{"compound": "WTe2", "system": "sheet", "method": "LAK", "IP [eV]": 4.7}
{"compound": "SnCdSe2", "system": "sheet, on the lattice of SnHgSe2", "method": "DFT (PBEsol)", "remark": "doubtful", "IP [eV]": 5.5}
{"compound": "AsSbSeTe₂", "system": "nanosheet, both in-plane lattice constants changed by +6%", "method": "HSE06 hybrid DFT", "remark": "doubtful", "IP [eV]": 5.7}
{"compound": "Sn₃S₂Se₄", "system": "nanosheet", "method": "HSE06 hybrid DFT", "remark": "doubtful", "IP [eV]": 6.5}
{"compound": "Y2Sb4Te9", "system": "sheet, on the lattice of Bi2Sb4Te9", "method": "DFT (PBEsol)", "IP [eV]": 5.2}
{"compound": "GeSSe", "system": "sheet", "method": "DFT (PBE)", "remark": "doubtful", "IP [eV]": 6.0}
{"compound": "SnGeSSe", "system": "sheet, -1% uniaxial strain along a shortest lattice vector", "method": "WC", "IP [eV]": 4.6}
{"compound": "GeSnSe₄", "system": "nanosheet", "method": "DFT (PBEsol)", "IP [eV]": 5.8}
{"compound": "Pb₂Sn₂I₇Br", "system": "nanosheet, both in-plane lattice constants changed by +1%", "method": "DFT (PBEsol)", "remark": "doubtful", "IP [eV]": 6.1}
{"compound": "SnGeO2", "system": "sheet", "method": "WC", "IP [eV]": 5.3}
{"compound": "BiCl3", "system": "sheet, +2.4% biaxial strain in its plane", "method": "DFT (PBEsol)", "IP [eV]": 7.7}
{"compound": "GST-124", "system": "nanosheet", "method": "vdW-DF", "IP [eV]": 5.1}
{"compound": "InGaSSe", "system": "nanosheet, both in-plane lattice constants changed by +1%", "method": "r2SCAN meta-GGA", "IP [eV]": 6.2}
{"compound": "BiSbSeTe2", "system": "sheet, +1% biaxial strain in its plane", "method": "DFT (PBE)", "remark": "doubtful", "IP [eV]": 5.1}
{"compound": "Mo₂S₃Se", "system": "nanosheet, both in-plane lattice constants changed by +2.4%", "method": "DFT-LDA", "remark": "doubtful", "IP [eV]": 6.0}
{"compound": "BN", "system": "sheet", "method": "DFT-LDA", "IP [eV]": 6.1}
{"compound": "MoSeTe", "system": "nanosheet", "method": "AM05", "remark": "doubtful", "IP [eV]": 4.8}
{"compound": "ZrSSe", "system": "nanosheet", "method": "HSE06 hybrid DFT", "remark": "doubtful", "IP [eV]": 6.4}
{"compound": "Bi3SbS3Te3", "system": "sheet, +1% biaxial strain in its plane", "method": "HSE06@PBE", "remark": "doubtful", "IP [eV]": 6.1}
{"compound": "Hf3S4Se2", "system": "sheet", "method": "DFT (PBE)", "IP [eV]": 6.0}
{"compound": "BiSbS₃", "system": "nanosheet", "method": "r2SCAN+D3(BJ)", "IP [eV]": 6.2}
{"compound": "WMoS₄", "system": "nanosheet", "method": "DFT-LDA", "IP [eV]": 6.1}
{"compound": "CaSnO2", "system": "sheet", "method": "DFT (PBE)", "IP [eV]": 3.8}
{"compound": "BiSb₃Se₄Te₂", "system": "nanosheet", "method": "HSE06@PBE", "IP [eV]": 5.8}